ordered Ta<sub>0.2</sub>Nb<sub>0.8</sub>Mn [P4/mmm], (101) surface, slab thickness = 5.9 Å
functional: HSE06
calculated E<sub>g</sub>: 0.0 eV